Simulation summary

* (2 1 0) monoclinic CuHgBeAlTe₄ surface [Pc, monoclinic]: r2SCAN+rVV10 E_surf 0.43 J/m2
* TmAg3Cl6 [R-3]: HSE06 (remark: 4f levels left out) calculated band gap 4.10 eV